Calculated properties

When a neutral N vacancy (next to 4 W) in TiWN2 (titanium tungsten nitride) (space group P3m1, No. 156) (32 atoms/cell) is calculated with HSE, the density of states N(E) averaged over approximately E_F ± 0.4 eV is 0.382 states/eV per atom.
When a neutral Zn antisite on the Nb site in intermetallic Nb2Rh9Zn (space group P4/mmm, No. 123) (48 atoms/cell) is calculated with HSE03, the density of states N(E) averaged over approximately E_F ± 0.4 eV is 0.605 states/eV per atom.